Computed values

Calculations on a sheet of ordered GeS0.5Se0.5 (in-plane strain: +4%, biaxial) with WC yield an energy relative to the unstrained structure of 23.48 meV per atom and a mean normal membrane stress (tension positive) of 2.032 N/m.
Calculations on Cs2I6Sn (Fm-3m, no. 225) with PET-OMAD-S (machine-learned potential) yield a lowest Γ-point phonon frequency excluding acoustic modes (imaginary reported as negative) of 13.64 1/cm.
Calculations on C15 Laves phase BaPd2 (Fd-3m, no. 227) with RPBE yield a volume per atom of 22.9 Å³ per atom.
Calculations on HfVTiO6 (P3m1) with r²SCAN yield an electronic DOS in a window of about ±0.2 eV centered on the Fermi energy of 0.282 states/eV per atom, a degree of spin polarisation around E_F of 100 % and a largest atomic spin magnetic moment of 1.087 μB.